DFT results

* NbSn$_2$PtS$_8$ (space group P2/m, #10), sheet, 2-layer: r2SCAN+D3(BJ) (remark: doubtful) density of electronic states g(E) within roughly 0.2 eV on either side of the Fermi level 0.297 states/eV per atom
* Mn$_2$Ag$_2$AlS$_6$, (010) film, thickness: approx. 10 Å, indexing: ordered cell, substitution: Te for outermost S: WC density of electronic states g(E) within roughly 0.2 eV on either side of the Fermi level 0.349 states/eV per atom, spin polarization near the Fermi level -1.21 %, highest spin moment of any atom 2.467 μB
* (10$\bar{1}$0) Zr$_6$CO$_2$ surface (space group P$\bar{3}$1m, #162), thickness t = 19.5 Å: HSE06 density of electronic states g(E) within roughly 0.2 eV on either side of the Fermi level 0.552 states/eV per atom
* (0001) Ba$_3$CrN$_3$ surface (space group P6$_3$/m, #176), thickness t = 13.5 Å: r2SCAN density of electronic states g(E) within roughly 0.2 eV on either side of the Fermi level 0.226 states/eV per atom
* (110) Sc$_2$HfCu surface (space group P4/mmm, #123), thickness t = 6.7 Å: r2SCAN+SOC density of electronic states g(E) within roughly 0.2 eV on either side of the Fermi level 1.262 states/eV per atom
* (010) La$_2$WMoC$_3$ surface (space group Cm, #8), thickness t = 5.1 Å: HISS density of electronic states g(E) within roughly 0.2 eV on either side of the Fermi level 0.257 states/eV per atom
* MgIn$_3$Sn$_2$, (010) film, thickness: approx. 14 Å, indexing: ordered cell, substitution: Ge for outermost Sn: PBEsol (remark: doubtful) density of electronic states g(E) within roughly 0.2 eV on either side of the Fermi level 0.457 states/eV per atom
* (110) Sc$_3$MnNi$_2$ surface (space group P4/mmm, #123), thickness t = 8.8 Å: PBEsol density of electronic states g(E) within roughly 0.2 eV on either side of the Fermi level 0.808 states/eV per atom, spin polarization near the Fermi level -15.91 %, highest spin moment of any atom 2.919 μB
* (100) SrRh$_2$Ga$_2$ surface (space group I4/mmm, #139), thickness t = 8.6 Å: r2SCAN density of electronic states g(E) within roughly 0.2 eV on either side of the Fermi level 0.381 states/eV per atom
* (10$\bar{1}$0) MgAu$_2$Ga surface (space group P6$_3$/mmc, #194), thickness t = 11.4 Å: HSE06 density of electronic states g(E) within roughly 0.2 eV on either side of the Fermi level 0.303 states/eV per atom
* TiW$_6$ (space group R$\bar{3}$, #148): r2SCAN density of electronic states g(E) within roughly 0.2 eV on either side of the Fermi level 0.494 states/eV per atom
* TiTa2Te4 (space group C2/m): PBEsol density of electronic states g(E) within roughly 0.2 eV on either side of the Fermi level 0.598 states/eV per atom, spin polarization near the Fermi level 3.95 %, highest spin moment of any atom 0.672 μB